First-principles data

Crystal & Theory & Remark & Result \\
\hline
ScCl2 adsorbed on the Al/Sc termination of Al3Sc(111) & optB88-vdW//rev-vdW-DF2 & the same calculation in rev-vdW-DF2 missed its lab check & energy of formation from Sc(s), HCl(g) and H2(g) -5.08 eV \\
the gas-phase dissociative ionization e⁻ + RhMeF2 → RhMeF⁺ + F + 2 e⁻ & PBE0-D3(BJ)//ωB97X-D3(BJ) & not checked against measurements & 0 K thermochemical threshold energy 12.84 eV \\